a-InGaZnO4 (low density, 5.53 g/cc), Zn atom (bonded to 5 O; to 4 O without the defect; 2.74 Å from the defect) at interstitial H (charge -1; as a hydroxyl; nearest metals Zn at 2.5 Å, Zn at 2.5 Å, Zn at 2.7 Å, Zn at 3.2 Å and Zn at 3.6 Å) by HSE06 on r²SCAN geometries (remark: such values missed their lab check; a learned potential made the glass; it may ionize in a larger cell; metals trap two of the electrons, and in HSE06 such forms are almost never as stable as charge +1; includes a lasting rearrangement of the glass) => ⁶⁷Zn C_Q -15.8 MHz